Calculated properties

Task: estimate the GGA-PBE result for ReWS4 (space group P-6m2).
Answer: electronic DOS in a window of about ±0.2 eV centered on the Fermi energy 0.486 states/eV per atom, degree of spin polarisation around E_F 27.11 % and maximum local spin moment 0.524 μ_B

Task: estimate the LDA result for In2GaNAs2 (space group Imm2) (+2.4% biaxial strain in the (010) plane, other dimensions held).
Answer: electronic DOS in a window of about ±0.2 eV centered on the Fermi energy 0.107 states/eV per atom, strain energy E_s 12.50 meV atom⁻¹ and ⟨σ_∥⟩ (tension positive) 3.773 GPa